Simulation summary

At the DFT (r2SCAN) level, Ba2HfPtO6 (space group Fm-3m) shows a mean atomic volume of 13.7 A^3/atom. According to DFT (PBEsol), LaSrMgIn (space group F-43m) has a room-temperature resistivity of 53.6 μΩ cm.